Computed values

r2SCAN+rVV10 run on orthorhombic BaSbTe3 (P212121) finished: electron effective mass = 0.29 m0
r2SCAN+rVV10 run on orthorhombic RbPuTeBr2 (Cmcm) finished: electron effective mass = 1.40 m0
r2SCAN+rVV10 run on CsCrSnSe4 (Pm) finished: electron effective mass = 0.59 m0
r2SCAN+rVV10 run on tetragonal Cs3Sn2I2Cl5 (I4/mmm) finished: electron effective mass = 0.37 m0
r²SCAN run on hexagonal TlScS2 (P63/mmc) finished: electron effective mass = 1.10 m0
r2SCAN+rVV10 run on trigonal ZrP2O6F2 (P-3m1) finished: electron effective mass = 1.20 m0
r2SCAN+U run on monoclinic Fe2SnCl6 (C2/m) finished: electron effective mass = 11.00 m0
r²SCAN run on wurtz-kesterite Cu2ZnSiS4 finished: electron effective mass = 0.25 m0
r²SCAN run on trigonal Rb3CaCd2F9 (P-3m1) finished: electron effective mass = 0.54 m0
r2SCAN+rVV10 run on trigonal NaScPuCl6 (P-31c) finished: electron effective mass = 8.20 m0
r2SCAN+rVV10 run on monoclinic C17H17N3Zn (C2/c) finished: electron effective mass = 6.60 m0
r²SCAN run on Rb3Pa2UN6 (C2/m) finished: electron effective mass = 1.60 m0